First-principles data

CuCoCr2Te6 (P3m1, #156) | r²SCAN+rVV10 (remark: the magnetic order is undecided) | highest magnetic moment on any atom: 3.06 μB | μ_0M_s: 0.26 T | abs(P(E_F)): 20 % | lowest energy among non-FM spin configurations, referenced to FM: 0.0 meV per magnetic atom
CuVO2 (C2/m, #12) | r²SCAN+U, by a search for non-collinear orders | net magnetic moment (non-collinear calculation): 0.00 μB per formula unit
CaMn3Ge (I4/mmm, #139) | DFT-r2SCAN | magnetic moment: 0.10 μB per atom
TiGeF6 (P2_13, #198) | DFT-r2SCAN | magnetic moment: 0.00 μB per atom
Rb2TlGaS4 (I-42m) | DFT-HSE06 | calculated minimum direct band gap: 2.74 eV | calculated SOC-corrected band gap: 2.72 eV
LiCd2InTe4 (Pmn2_1, #31), light: lamp, lifetime: 1, gap: HSE06, bands: semilocal | AMSET (on r²SCAN's bands) | electron mobility μ_n in the solar cell: 239.2 cm2/V·s | μ_p in the cell: 25.9 cm2/V·s
BaPbZr2O6 (Pmc2_1, #26) | DFT-HSE06 | calculated minimum direct band gap: 5.03 eV
YAg3PdO4 (R3, #146) | DFT-r2SCAN | calculated minimum direct band gap: 1.09 eV